Computed values

## RuCl adsorbed on the Ru(0001) surface
rev-vdW-DF2 results
net Bader charge on the adsorbate: -0.18 e
work function change on adsorption (one adsorbate per 1.02 nm²): 0.43 eV
highest harmonic wavenumber of the adsorbate: 397 cm-1

## SiCl2N(C(CH3)(NCH(CH3)2))(CH(CH3)2)/NiSi(111) (Ni/Si-terminated)
rev-vdW-DF2 results
net Bader charge on the adsorbate: -0.35 e
work function change on adsorption (one adsorbate per 1.54 nm²): -0.95 eV
highest harmonic wavenumber of the adsorbate: 3106 cm-1

## cyclo-C(CC)CCH(O)CHCHCH adsorbed on Mo(111)
rev-vdW-DF2 results
net Bader charge on the adsorbate: -2.76 e
work function change on adsorption (one adsorbate per 1.2 nm²): -0.06 eV
highest harmonic wavenumber of the adsorbate: 3099 cm-1

## Cl* on GaAs(110) (1 OH per top-layer Ga, 1 H per top-layer As), 0.74 adsorbates per nm²
r2SCAN+rVV10 results
remark: a bond of the surface opens
net Bader charge on the adsorbate: -0.65 e
vacuum level shift on adsorption: -0.15 eV
magnitude of the adsorbate's Hirshfeld spin moment: 0.00 μB

## MeSO3H adsorbed on β-Si3N4(0001) with 6.0 F and 6.0 NH per nm², molecular adsorption, coverage 0.67 nm⁻²
r2SCAN+rVV10 results
net Bader charge on the adsorbate: 0.02 e
vacuum level shift on adsorption: 0.01 eV

## MeCHO adsorbed on TiN(111), with a full layer of NH in the places of the next N, coverage 1.08 per nm², intact
r2SCAN+rVV10 results
remark: an idealized termination
net Bader charge on the adsorbate: -0.02 e
work function change on adsorption: 0.08 eV

## Ni(CH3CH(CH2)CH3)Cl adsorbed on Al/Ni-terminated NiAl(110)
rev-vdW-DF2 results
net Bader charge on the adsorbate: -1.03 e
work function change on adsorption (one adsorbate per 0.94 nm²): -0.39 eV
highest harmonic wavenumber of the adsorbate: 3000 cm-1

## CH3N(CH2)CH3 adsorbed on the Rh(111) surface
rev-vdW-DF2 results
net Bader charge on the adsorbate: 0.03 e
work function change on adsorption (one adsorbate per 1.01 nm²): -1.11 eV
highest harmonic wavenumber of the adsorbate: 3022 cm-1

## CH4 on Al-terminated theta-phase CuAl2(001) with a preadsorbed CH3 density of 8.2 × 10¹⁴ cm⁻², 1.46 nm² surface supercell
rev-vdW-DF2 results
net Bader charge on the adsorbate: -0.01 e
work function change on adsorption: -0.01 eV
highest harmonic wavenumber of the adsorbate: 3059 cm-1

## CH3CHC adsorbed on Ni(111)
rev-vdW-DF2 results
net Bader charge on the adsorbate: -0.37 e
work function change on adsorption (one adsorbate per 0.85 nm²): -0.59 eV
highest harmonic wavenumber of the adsorbate: 3005 cm-1

## CH2CH adsorbed on Al/Co-terminated CoAl(110)
rev-vdW-DF2 results
net Bader charge on the adsorbate: -0.82 e
work function change on adsorption (one adsorbate per 0.91 nm²): -0.29 eV
highest harmonic wavenumber of the adsorbate: 3003 cm-1

## acetylacetone (enol) adsorbed on bare anatase TiO2(101), molecular adsorption, coverage 0.86 nm⁻²
r2SCAN+rVV10 results
net Bader charge on the adsorbate: 0.06 e
vacuum level shift on adsorption: -1.21 eV

## Ta(NMe2)5 adsorbed on bare cubic TaN(100), distorted, molecular adsorption, coverage 0.65 nm⁻²
r2SCAN+rVV10 results
remark: partly dissociated, with a bond stretched by over 18%; the thin slab distorts; the surface is metastable, as it has a lower form
net Bader charge on the adsorbate: -0.30 e
work function change on adsorption: -0.68 eV

## TaCl5 on the bare surface of amorphous InGaZnO4, molecular adsorption, coverage 0.86 nm⁻²
r2SCAN+rVV10 results
remark: partly dissociated, with a bond stretched by over 18%; one small patch, and a learned potential made the glass; a bond of the surface opens
net Bader charge on the adsorbate: -0.11 e
vacuum level shift on adsorption: 0.19 eV

## B2H6 adsorbed on amorphous HfO2 with 6.7 OH per nm², coverage 0.84 per nm², intact
r2SCAN+rVV10 results
remark: one small patch, and a learned potential made the glass
net Bader charge on the adsorbate: -0.01 e
vacuum level shift on adsorption: -0.01 eV

## CF2 on hydroxylated wurtzite ZnO (10-10) with 3.0 on-top OH, 3.0 bridging OH and 3.0 co-adsorbed H2O molecules per nm², molecular adsorption, coverage 0.75 nm⁻²
r2SCAN+rVV10 results
remark: at best metastable, as a reacted form is lower in r2SCAN+rVV10; a bond of the surface opens
net Bader charge on the adsorbate: -0.03 e
vacuum level shift on adsorption: 0.25 eV

## atomic F adsorbed on hydroxylated tetragonal SrTiO3(001), SrO-ended, with 3.3 OH that bridge two Sr and 3.3 lattice OH per nm², 0.83 adsorbates per nm²
r2SCAN+rVV10 results
remark: the real surface's reconstruction is left out; the surface is metastable, as it has a lower form; a bond of the surface opens
net Bader charge on the adsorbate: -0.85 e
vacuum level shift on adsorption: 0.54 eV
magnitude of the adsorbate's Hirshfeld spin moment: 0.00 μB

## surface-bound SiICH3 on (210)-oriented TiSi (silicon termination, axial lengths b < c < a)
rev-vdW-DF2 results
remark: some starts fell apart, so it may be short-lived
net Bader charge on the adsorbate: -0.36 e
work function change on adsorption (one adsorbate per 0.97 nm²): -0.23 eV
highest harmonic wavenumber of the adsorbate: 3035 cm-1

## Co(CH2CCH2) adsorbed on the Co(0001) surface
rev-vdW-DF2 results
net Bader charge on the adsorbate: -0.52 e
work function change on adsorption (one adsorbate per 0.85 nm²): -0.74 eV
highest harmonic wavenumber of the adsorbate: 2882 cm-1

## CH3 on the 2×1 Si(100) surface, each dimer half OH- and half H-terminated, with the OH ends all on one side of the row, molecular adsorption, coverage 0.85 nm⁻²
r2SCAN+rVV10 results
remark: a self-trapped state could be lower; the gap nearly closes, so it's sensitive to the cell and method; at best metastable, as a reacted form is lower in r2SCAN+rVV10; a bond of the surface opens; some Bader basins are ill defined
net Bader charge on the adsorbate: -0.69 e

## adsorbed O atom on amorphous Ta2O5 (4.7 OH/nm²), 0.79 adsorbates per nm²
r2SCAN+rVV10 results
remark: one small patch, and a learned potential made the glass; the surface is metastable, as it has a lower form; a bond of the surface opens
net Bader charge on the adsorbate: -0.54 e
vacuum level shift on adsorption: 0.24 eV
magnitude of the adsorbate's Hirshfeld spin moment: 0.00 μB

## Ir(CH3CH(CH2)CH3)F5 adsorbed on the Al/Ir-terminated IrAl(110) surface
rev-vdW-DF2 results
remark: a bond is so stretched that an adsorbate may be little more than its pieces; some starts fell apart, so it may be short-lived
net Bader charge on the adsorbate: -2.11 e
work function change on adsorption (one adsorbate per 1.79 nm²): 0.56 eV
highest harmonic wavenumber of the adsorbate: 3064 cm-1

## adsorbed CH2OH on the Mo–Si-terminated t-MoSi2(110) surface (t = tetragonal)
rev-vdW-DF2 results
net Bader charge on the adsorbate: -0.64 e
work function change on adsorption (one adsorbate per 1.25 nm²): -0.30 eV
highest harmonic wavenumber of the adsorbate: 3580 cm-1

## O3 on the bare GaN(10-10) surface, molecular adsorption, coverage 1.01 nm⁻²
r2SCAN+rVV10 results
remark: at best metastable, as a reacted form is lower in r2SCAN+rVV10
net Bader charge on the adsorbate: -0.92 e
vacuum level shift on adsorption: 0.79 eV

## CCN adsorbed on Si-terminated TaSi2(10-12)
rev-vdW-DF2 results
remark: the surface itself rearranges
net Bader charge on the adsorbate: -2.07 e
work function change on adsorption (one adsorbate per 1.53 nm²): -0.11 eV
highest harmonic wavenumber of the adsorbate: 1781 cm-1

## O atom adsorbed on the clean Ag(111) surface, 0.87 adsorbates per nm²
r2SCAN+rVV10 results
net Bader charge on the adsorbate: -0.94 e
work function change on adsorption: 0.30 eV
magnitude of the adsorbate's Hirshfeld spin moment: 0.00 μB

## bis(1,4-di-tert-butyl-1,4-diazabutadiene)cobalt adsorbed on hydroxylated α-Al2O3(0001), with 15.3 bridging OH per nm², molecular adsorption, coverage 0.73 nm⁻²
r2SCAN+rVV10 results
net Bader charge on the adsorbate: 0.02 e
vacuum level shift on adsorption: 0.01 eV
magnitude of the adsorbate's Hirshfeld spin moment: 1.05 μB

## surface-bound CH3CH2CH2C on (210)-oriented HfSi (silicon termination, axial lengths b < c < a)
rev-vdW-DF2 results
net Bader charge on the adsorbate: -1.49 e
work function change on adsorption (one adsorbate per 1.07 nm²): -0.25 eV
highest harmonic wavenumber of the adsorbate: 3008 cm-1

## Si-precovered (15.4 adatoms/nm²) mixed Co/Si termination of CoSi(100) with one C adatom added, 1.17 nm² surface supercell
rev-vdW-DF2 results
remark: the surface itself rearranges
net Bader charge on the adsorbate: -2.63 e
work function change on adsorption: -0.04 eV
highest harmonic wavenumber of the adsorbate: 781 cm-1

## cyclo[CH(Si)CHCHCHCH] ring on Si-terminated WSi2(112) (tetragonal phase)
rev-vdW-DF2 results
remark: some starts fell apart, so it may be short-lived
net Bader charge on the adsorbate: -0.97 e
work function change on adsorption (one adsorbate per 1.24 nm²): -0.50 eV
highest harmonic wavenumber of the adsorbate: 3096 cm-1

## Hf(MeCp)2Me(OMe) adsorbed on 4H-SiC(0001), with one OH on each top Si atom, coverage 0.56 per nm², intact
r2SCAN+rVV10 results
remark: an idealized termination
net Bader charge on the adsorbate: 0.02 e
vacuum level shift on adsorption: 0.29 eV

## atomic H adsorbed on amorphous SiO2 with 2.1 OSiMe3 and 2.1 OH per nm², coverage 0.69 per nm²
r2SCAN+rVV10 results
remark: one small patch, and a learned potential made the glass; the surface is metastable, as it has a lower form; at best metastable, as a reacted form is lower in r2SCAN+rVV10
net Bader charge on the adsorbate: 0.01 e
vacuum level shift on adsorption: 0.00 eV
magnitude of the adsorbate's Hirshfeld spin moment: 0.84 μB